Computed values

We ran TASK on the (001) surface of Ca2NbN3 (C2/c) (10.5 Å film) and found that its ionization potential is 3.24 eV. When a neutral Si-site vacancy in a sheet of silicon ditelluride (24-atom supercell) is calculated with DFT (LDA), the ionization potential is 5.02 eV. When the (0001) surface of Sn2Se3 (R-3c) (13.0 Å film) is calculated with DFT (r2SCAN), the ionization potential is 5.04 eV. When a sheet of Nb3TeCl7 is calculated with HSE12 (remark: doubtful), the ionization potential is 6.26 eV. We ran vdW-DF2 on a (110) slab of PtSr2H6 (Cmce, orthorhombic) (10.3 Å thin film) and found that its ionization potential is 4.31 eV. When a (11-20) slab of MgSrSe2 (R-3m, rhombohedral) (10.3 Å thin film) is calculated with HISS, the ionization potential is 5.01 eV. We ran LAK on the (110) surface of BSi2As (I-42d) (3.6 Å film) and found that its ionization potential is 4.90 eV. When a (010) slab of Pb3SSe2 (P2_1/m, monoclinic) (4.3 Å thin film) is calculated with DFT (PBEsol), the ionization potential is 4.79 eV. We ran hybrid DFT (HSE06) on a (10-10) slab of InSbTe2 (R-3m, rhombohedral) (6.4 Å thin film) and found that its ionization potential is 4.90 eV. We ran r²SCAN+rVV10 on a 2D sheet of SnGeSTe (Pm, monoclinic) (N = 2 layers) (remark: doubtful) and found that its ionization potential is 5.08 eV. We ran WC on a (11-20) slab of ZnCd2MgS4 (R3m, rhombohedral) (8.0 Å thin film) and found that its ionization potential is 6.12 eV. We ran DFT (PBEsol) on the (100) surface of AcZnPO (P4/nmm) (6.1 Å film) and found that its ionization potential is 3.77 eV. We ran DFT (r2SCAN) on a (10-10) slab of Pb2CaTe3 (P-3m1, trigonal) (11.8 Å thin film) and found that its ionization potential is 5.07 eV. When a 2D sheet of SnZrS2Se2 (Cm, monoclinic) (1L) is calculated with DFT (r2SCAN) (remark: doubtful), the ionization potential is 6.41 eV. When a (11-20) slab of IrKS2 (R-3m, rhombohedral) (9.3 Å thin film) is calculated with DFT (LDA), the ionization potential is 3.65 eV. When a (100) slab of TiZnBaSe4 (P4/nbm, tetragonal) (12.2 Å thin film) is calculated with r²SCAN+D3(BJ), the ionization potential is 6.05 eV.